Simulation summary

Y4AgSeS2 (space group P2/m) | r²SCAN | resistivity times mean free path along worst axis 23.2 ×10⁻¹⁶ Ω m²
SrAu4Ga2Sn (space group R-3m, No. 166) | r²SCAN | resistivity times mean free path along worst axis 82.8 ×10⁻¹⁶ Ω m²
MoPt3 (space group Pmmn, No. 59) | r²SCAN | resistivity times mean free path along worst axis 46.6 ×10⁻¹⁶ Ω m²
Sc6Ni5Pd (space group Cmmm) | r²SCAN | resistivity times mean free path along worst axis 8.48 ×10⁻¹⁶ Ω m²